An N dangling bond (backed by two Si and one Al) with Se in place of the N (charge +1; spin moment 1 μB; 1.4 Å into the amorphous Si3N4 from the interface at the metal face (0001) of Al0.25Ga0.75N; nearest its centre are Se at 0.0 Å, Si at 2.3 Å and Si at 2.3 Å) in a stack of Si3N4/Al0.25Ga0.75N system (polar Al0.25Ga0.75N orientations) was studied in PBEsol on HSE06 geometries (remark: atoms' shifts narrowly missed their lab check; one small model of the interface; its carriers may lie in a trap of the stack's own), where its initial-state N 1s BE shift due to the defect for the atom with the higher of 2 distinct values 3.1 Å from its center equals 0.41 eV, its defect-induced N 1s XPS binding energy shift in the initial-state approximation for the one atom of the lower-valued of 2 types located 3.2 Å from the center of the defect equals 0.34 eV, its initial-state N 1s BE shift due to the defect for the atom with the higher of 2 distinct values 3.2 Å from its center equals 0.45 eV, its initial-state Si 2p binding energy shift due to the defect, for a single atom 3.3 Å from the defect centre equals 0.45 eV, its initial-state N 1s binding energy shift due to the defect, for a single atom 3.3 Å from the defect centre equals 0.47 eV and its initial-state N 1s core-level shift (CLS) in binding energy due to the defect for a single atom at 3.4 Å from its centre (3rd highest in value of 3 inequivalent sites there) equals 0.28 eV.